[RPBE + harmonic transition-state theory on rescaled r2SCAN geometries and vibrations] tetragonal titanium trialuminide in I4/mmm, diffusion of interstitial carbon, direction of maximum diffusivity, only weakly anisotropic, in 1 bar CH4 + 1 bar H2, extrapolated from the dilute limit ignoring compound formation (remark: not checked against measurements): log₁₀[Φ/(atoms m⁻¹ s⁻¹)] at 100 °C = -19.1, log₁₀[Φ/(atoms m⁻¹ s⁻¹)] at 400 °C = 2.1
[r2SCAN+rVV10 + harmonic transition-state theory on rescaled r2SCAN geometries and vibrations] cubic copper in Fm-3m, diffusion of interstitial fluorine, HF and H2 partial pressures of 1 bar each, dilute-solution approximation, compound formation neglected (remark: not checked against measurements): log₁₀[Φ/(atoms m⁻¹ s⁻¹)] at 100 °C = -25.9, log₁₀[Φ/(atoms m⁻¹ s⁻¹)] at 400 °C = -6.4, log₁₀[Φ/(atoms m⁻¹ s⁻¹)] at 800 °C = 2.8
[r2SCAN + harmonic transition-state theory] cubic Mo3Al in Pm-3n, diffusion of interstitial oxygen, H2O and H2 partial pressures of 1 bar each, dilute-solution approximation, compound formation neglected (remark: not checked against measurements): log₁₀[Φ/(atoms m⁻¹ s⁻¹)] at 100 °C = -16.3, log₁₀[Φ/(atoms m⁻¹ s⁻¹)] at 400 °C = 0.2, log₁₀[Φ/(atoms m⁻¹ s⁻¹)] at 800 °C = 8.0
[PBEsol + harmonic transition-state theory on rescaled r2SCAN geometries and vibrations] trigonal tantalum hemicarbide in P-3m1, diffusion of interstitial hydrogen, tunneling neglected, fastest direction, which lies in the (001) plane, at 1 bar H2, assuming a dilute solution and no compound formation (remark: not checked against measurements; beyond the dilute limit, so only a formal value): log₁₀[Φ/(atoms m⁻¹ s⁻¹)] at 100 °C = 18.9, log₁₀[Φ/(atoms m⁻¹ s⁻¹)] at 400 °C = 19.0, log₁₀[Φ/(atoms m⁻¹ s⁻¹)] at 800 °C = 19.0
[r2SCAN+rVV10 + harmonic transition-state theory on rescaled r2SCAN geometries and vibrations] orthorhombic rhodium silicide in Pnma, diffusion of interstitial hydrogen, tunneling neglected, fastest direction, almost isotropic, at 1 bar H2, assuming a dilute solution and no compound formation (remark: not checked against measurements): log₁₀[Φ/(atoms m⁻¹ s⁻¹)] at 100 °C = 4.5, log₁₀[Φ/(atoms m⁻¹ s⁻¹)] at 400 °C = 11.1, log₁₀[Φ/(atoms m⁻¹ s⁻¹)] at 800 °C = 14.2
[RPBE + harmonic transition-state theory on rescaled r2SCAN geometries and vibrations] hexagonal tantalum mononitride in P-6m2, diffusion of interstitial oxygen, along the fastest direction [001], p(O2) = 1 bar, assuming a dilute solution and no compound formation (remark: not checked against measurements; a lower path may have been missed): log₁₀[Φ/(atoms m⁻¹ s⁻¹)] at 100 °C = -41.1, log₁₀[Φ/(atoms m⁻¹ s⁻¹)] at 400 °C = -14.9, log₁₀[Φ/(atoms m⁻¹ s⁻¹)] at 800 °C = -2.8
[r2SCAN + harmonic transition-state theory] ZrN in Fm-3m, Cl migration by the interstitial mechanism, at rest Cl takes a site of N and pushes that atom out, under 1 bar each of HCl and H2, as if the solution stayed dilute and no compound formed (remark: not checked against measurements; the small cell strains the interstitial, raising its energy; the small cell strains the saddle, raising its energy): log₁₀[Φ/(atoms m⁻¹ s⁻¹)] at 100 °C = -112.5, log₁₀[Φ/(atoms m⁻¹ s⁻¹)] at 400 °C = -54.8, log₁₀[Φ/(atoms m⁻¹ s⁻¹)] at 800 °C = -27.9
[RPBE + harmonic transition-state theory on rescaled r2SCAN geometries and vibrations] Ir in Fm-3m, Br migration by the interstitial mechanism, under 1 bar each of HBr and H2, as if the solution stayed dilute and no compound formed (remark: not checked against measurements; the small cell strains the interstitial, raising its energy; the small cell strains the saddle, raising its energy): log₁₀[Φ/(atoms m⁻¹ s⁻¹)] at 100 °C = -150.5, log₁₀[Φ/(atoms m⁻¹ s⁻¹)] at 400 °C = -75.8, log₁₀[Φ/(atoms m⁻¹ s⁻¹)] at 800 °C = -41.0
[r2SCAN + harmonic transition-state theory] NiAl in Pm-3m, Br migration by the interstitial mechanism, under 1 bar each of HBr and H2, as if the solution stayed dilute and no compound formed (remark: not checked against measurements; the small cell strains the interstitial, raising its energy; the small cell strains the saddle, raising its energy): log₁₀[Φ/(atoms m⁻¹ s⁻¹)] at 100 °C = -101.4, log₁₀[Φ/(atoms m⁻¹ s⁻¹)] at 400 °C = -48.6, log₁₀[Φ/(atoms m⁻¹ s⁻¹)] at 800 °C = -24.1
[r2SCAN + harmonic transition-state theory] cubic platinum dialuminide in Fm-3m, diffusion of interstitial nitrogen, NH3 and H2 partial pressures of 1 bar each, dilute-solution approximation, compound formation neglected (remark: not checked against measurements; a lower, broken-up form of the interstitial isn't counted): log₁₀[Φ/(atoms m⁻¹ s⁻¹)] at 100 °C = -8.3, log₁₀[Φ/(atoms m⁻¹ s⁻¹)] at 400 °C = 6.1, log₁₀[Φ/(atoms m⁻¹ s⁻¹)] at 800 °C = 13.1
[r2SCAN+rVV10 + harmonic transition-state theory on rescaled r2SCAN geometries and vibrations] CuAl2 in I4/mcm, S migration by the interstitial mechanism, in the fastest direction, along [001], under 1 bar each of H2S and H2, as if the solution stayed dilute and no compound formed (remark: not checked against measurements): log₁₀[Φ/(atoms m⁻¹ s⁻¹)] at 100 °C = -3.2, log₁₀[Φ/(atoms m⁻¹ s⁻¹)] at 400 °C = 7.1, log₁₀[Φ/(atoms m⁻¹ s⁻¹)] at 800 °C = 12.0
[r2SCAN+rVV10 + harmonic transition-state theory on rescaled r2SCAN geometries and vibrations] CoAl in Pm-3m, F migration by the interstitial mechanism, under 1 bar each of HF and H2, as if the solution stayed dilute and no compound formed (remark: not checked against measurements; run without spin, though r2SCAN would give the crystal moments): log₁₀[Φ/(atoms m⁻¹ s⁻¹)] at 100 °C = -41.2, log₁₀[Φ/(atoms m⁻¹ s⁻¹)] at 400 °C = -14.8, log₁₀[Φ/(atoms m⁻¹ s⁻¹)] at 800 °C = -2.5